With PET-OMAD-S (machine-learned potential), we obtain for trigonal ordered Si0.25Ge0.75 [P3m1] a ΔH_mix from the P63/mmc end members Si and Ge of 9.503 meV/atom.